Within r²SCAN on HSE06 geometries, the C-Au pair (Cᵢ–Au(Si)) in c-Si (charge 0, spin 3/2, about Cs symmetry, nucleus: Si with 1 C at 1.83 Å, 3 Si at 2.32 to 2.50 Å and 1 Au at 2.48 Å, 1.83 Å from the atom with the most spin) (remark: a state with opposed spins is lower; the ground state is unsure) is found to have a site spin magnetisation (Voronoi-cell integration) of 0.138 electrons.
A W interstitial (Wᵢ) in 4H-SiC (space group P6₃mc, no. 186) (4H polytype, charge +1, spin 1/2, about C3v symmetry, nucleus: W with 6 C at 2.19 to 2.31 Å and 6 Si at 2.21 to 2.55 Å, part of the defect and with the most spin) was studied in r²SCAN on HSE06 geometries, where its site spin magnetisation (Voronoi-cell integration) equals 0.516 electrons.